When the (10-10) surface of PdNi in R-3m (5.3 Å film) is calculated with MEAM (force field), the surface energy is 1.6 J m⁻².

We ran DFT (r2SCAN) on the (110) surface of ScTaMnCo in P4mm (4.3 Å film) (remark: doubtful) and found that its surface energy is 2.3 J m⁻².

When the (110) surface of rock-salt LaSe in Fm-3m (12.8 Å film) is calculated with r2SCAN+D3(BJ), the surface energy is 1.1 J m⁻².

When the (101) surface of CuO in P42/mmc (10.1 Å film) is calculated with r2SCAN+D3(BJ) (remark: doubtful: it includes the strain energy of another functional's geometry), the surface energy is 1.1 J m⁻².

We ran MACE-MPA-0 (machine-learned potential) on the (110) surface of zinc-blende InSb (11.7 Å film) and found that its surface energy is 0.4 J m⁻².

We ran PET-MAD-S 1.6 (machine-learned potential) on the (11-20) surface of YSc2AlN4 in R3m (7.9 Å film) and found that its surface energy is 2.5 J m⁻².

When the (010) surface of GaNbO4 in Cmmm (13.4 Å film) is calculated with DFT (r2SCAN), the surface energy is 0.4 J m⁻².

When the (100) surface of TiCu in Pnma (10.4 Å film) is calculated with PET-OMAD-S (machine-learned potential), the surface energy is 1.9 J m⁻².